Crystal & Symmetry & Case & Theory & Remark & Result \\
\hline
NiSnF6 & R-3 & -3% uniaxial deformation along [0001] & MACE-MPA-0 (machine-learned potential) & without LO-TO splitting & highest optical phonon frequency at Γ 601 cm⁻¹ \\
Nb3TiRh2 & P4mm & - & PBEsol & - & elastic constant C33 272.4 GPa; elastic constant C44 60.94 GPa; ν (Hill average) 0.411; vL (polycrystal) 5.304 km/s; polycrystalline shear wave velocity 2.062 km/s; θD from the mean sound velocity 276.2 K \\